DFT results

Al(CH3)3Cl adsorbed on Mo(321) by rev-vdW-DF2 (remark: some starts fell apart, so it may be short-lived) -> minimum adsorbate–surface Al–Mo distance 2.67 Å, minimum adsorbate–surface C–Mo distance 2.36 Å, minimum adsorbate–surface Cl–Mo distance 2.60 Å, longest Al–C bond in the adsorbed species 2.52 Å, Al-Cl bond length of the adsorbed species 2.42 Å
TiN(111), with a full layer of NH in the places of the next N, etch step *NH + HCl(g) → Cl (held as an anion, near the surface but with no covalent bond to it) + *NH-H (HCl splitting its H-Cl bond), 0.93 nm² surface cell by r2SCAN+rVV10 (remark: not checked against measurements; no saddle was found) -> ETS − EIS 0.00 eV
α-cristobalite SiO₂(101) with a single-silanol density of 4.9 nm⁻², band of the antisymmetric Si-O stretch of O bonded to two Si (one mode per cell) at the reacting site after the step O-SiH2I* + H2O → O-SiH2(OH)* + HI (earlier: SiH2I2 binds at O-H and loses I as HI), cell area 1.6 nm² by rev-vdW-DF2 (remark: not checked against measurements; the product may have lower forms) -> IR band intensity per simulation cell (electric field along the surface normal) 270 km/mol
freestanding (111)-oriented film of R3-phase HfO₂ (5 cation layers thick), indexed on a 5.1 × 5.1 × 5.1 Å cell, with 2 H2O taken up on each face per 44 Å² cell, faces named by its polarization as cut by LDA on r2SCAN+rVV10 geometries (remark: not checked against measurements) -> energy of the parent bulk crystal relative to the bulk monoclinic (P21/c) phase 182.9 meV per cation
clean W(100), one impact of a neutral 15 eV He atom, projectile launched perpendicular to the surface, aimed to miss top-layer tungsten by 0.70 Å and tungsten 1.5 Å deep by 1.64 Å, 0 K substrate, depths taken from the highest host atom, negative above it by r2SCAN molecular dynamics (remark: one trajectory, not a mean) -> E_kin,slab(t = 0.5 fs) 0.00 eV, E_kin,slab(t = 2.9 fs) 0.00 eV, E_kin,slab(t = 5.3 fs) 0.00 eV, E_kin,slab(t = 7.8 fs) 0.00 eV, E_kin,slab(t = 10.6 fs) 0.11 eV, E_kin,slab(t = 11.1 fs) 0.20 eV
gas-phase electron-impact dissociative ionization IrF₃Cl + e⁻ → F⁺ + IrF₂Cl + 2e⁻ by ωB97M-V//ωB97X-D3(BJ) (remark: not checked against measurements) -> thermochemical threshold Eth(0 K) 20.80 eV
perovskite SrTiO3 with 1 La for Sr and 1 Al for Ti in 4 formula units, lowest arrangement found, (110) film at +2% biaxial strain, space group P1, pseudocubic axes a ≤ b by LDA (remark: the same calculation in PBEsol on the r2SCAN+rVV10 structure missed its lab check; for one orientation of the dopants) -> ε∞ along a 5.67, clamped-ion permittivity along the b axis 5.76, optical-frequency dielectric constant for E ∥ c 5.71
amorphous In-Ga-Zn-O (In:Ga:Zn = 5:1:6), O atom (neighbours Ga at 1.83 Å (which has 4 O), In at 2.07 Å (5 O), In at 2.19 Å (6 O)), defect-free quenched configuration #2, spectral broadening 1 eV, measured ZnO peak used as the energy calibration standard by LAK with a full core hole on r2SCAN geometries (remark: not checked against measurements; a learned potential made the glass) -> X-ray absorption cross-section σ at O K-edge peak 1 of 2 0.98 Mb, σ_peak (O K-edge, 2nd of 2 peaks) 0.73 Mb
Cl elimination from cyclo[CH(SiCl₃)CHCHCHCH]* to give cyclo[CH(SiCl₂)CHCHCHCH]* + Cl* on the Si-terminated (112) face of tetragonal MoSi₂ by optB88-vdW//rev-vdW-DF2 (remark: not checked against measurements; the surface itself rearranges) -> reaction energy for separately adsorbed reactants and products -0.94 eV
dissociation of adsorbed CH₃C(O)CC(CH₃)O into adsorbed CH₃C(O)CC(CH₂)O and H on Ir(211) by rev-vdW-DF2 (remark: this method missed its lab check; the barrier may be too low, as DFT didn't follow the whole path) -> Ea from the adsorbed reactant 0.86 eV
fluorine-terminated bixbyite-type In₂O₃(111) with a F surface density of 3.4 nm⁻², reaction InBr* + F* + HBr(g) → InBr2* + HF(g) at a top In atom (originally bonded to 3 O and 3 F), 1.78 nm² surface cell by RPBE//r2SCAN+rVV10 (remark: not checked against measurements; a state may be metastable) -> reaction energy of the ligand's uptake -0.19 eV
Hf₀.₂₅Zr₀.₇₅O₂:Ba (6.25 cat%) in the monoclinic P21/c phase with compensating V_O on 3.12% of sites, fully relaxed, single Zr₂₃Hf₇Ba₂O₆₂ SQS by PBEsol -> mean static relative permittivity at constant strain 20.7, lowest principal static κ at fixed strain 17.1, median principal value of the static relative permittivity tensor, constant strain 22.4, highest principal static relative permittivity at constant strain 22.7